Computed values

| compound | symmetry | method | result |
|---|---|---|---|
| Cu2MgSiSe2S2 | C2 | r2SCAN | electrons per atom (filled shells, Cu 3d) 9.8; band centre from the valence band top (filled shells, Cu 3d) -1.68 eV; electrons per atom (filled shells, Si 3p) 2.2; electrons per atom (filled shells, Se 4p) 4.9; band centre from the valence band top (filled shells, Se 4p) -3.57 eV; electrons per atom (filled shells, S 3p) 4.9 |
| double perovskite Ca2ScOsO6 | - | r2SCAN | hole mass (along b) 2.0 m_e; hole mass (at 3° from a) 2.3 m_e; hole mass (at 3° from the normal to the ab plane) 20 m_e |
| KTb(SeO4)2 | P-3 | r2SCAN | energy of formation -1.7 eV per atom |
| RhGe4 (rhodium germanide) | P3_121 | r2SCAN | states at the Fermi level 0.29 per eV per atom |
| OF2 | Pnma | r2SCAN+rVV10 | electron density of states mass 3.9 m_e; effective density of conduction states at 300 K 1.9e+20 per cm³; distance to the next conduction band 0.00 eV; hole mass 5.8 m_e; hole density of states mass 6.9 m_e; effective density of valence states at 300 K 4.5e+20 per cm³ |
| intermetallic Y3MgPd4 | P4/mmm | r2SCAN | width of hyperbolic range 0.00 eV; mean interband ε2 from 800 to 2500 nm 32 |
| NiIrF6 (nickel iridium fluoride) | P-31c | r2SCAN+U | electron density of states mass 13 m_e; effective density of conduction states at 300 K 1.2e+21 per cm³; distance to the next conduction band of its spin 0.00 eV; distance to the conduction bottom of the other spin 2.36 eV; hole mass 9.1 m_e; hole density of states mass 9.8 m_e |
| HfBe2 | P6/mmm | r2SCAN | mean Bader basin volume (Hf) 15.2 Å³; mean Bader basin volume (Be) 7.5 Å³ |
| ikaite (CaCO3·6H2O) | - | r2SCAN+rVV10 | field gradient Vzz (Ca) 2.39 ×10²¹ V/m²; field gradient's asymmetry (Ca) 0.10; quadrupole coupling size (Ca) 2.35 MHz; highest NQR line (Ca) 0.504 MHz; field gradient Vzz (C) 3.00 ×10²¹ V/m²; field gradient's asymmetry (C) 0.05 |
| PbHgPuBr6 (lead mercury plutonium bromide) | P312 | r2SCAN+rVV10 | mean electron mass 1.90 electron masses |
| Ba5ZnGa2 | I4/mcm | r2SCAN | shear modulus 8.5 GPa; Young's modulus 22.0 GPa; Poisson ratio 0.30; density 4.47 g/cm³; hydrostatic bulk modulus 18.0 GPa; universal anisotropy index 0.39 |
| ZrNbMn | I4mm | r2SCAN | mean spins with what they induce (Mn) 2.44 μB |
| CoTa3S6 (cobalt tantalum sulfide) | P6_322 | r2SCAN | largest spin moment within a sphere 2.08 μB; best other order less best altermagnet -15 meV per magnetic atom |
| V5P2N | Pbam | r2SCAN | elastic constant (C44) 192 GPa; elastic constant (C55) 162 GPa; elastic constant (C66) 95.4 GPa |
| K2TlMoCl8 | P2/m | r2SCAN+U+rVV10 | energy above hull 63 meV/atom; density 3.21 g/cm³; formation energy with spin-orbit coupling -1.432 eV/atom |
| Ra4Mn3AmO12 (radium manganese americium oxide) | R-3m | r2SCAN+U | mean Bader charge (Ra) 1.64 e; mean Bader charge (Mn) 1.95 e; mean Bader charge (Am) 2.30 e; mean Bader charge (O) -1.23 e |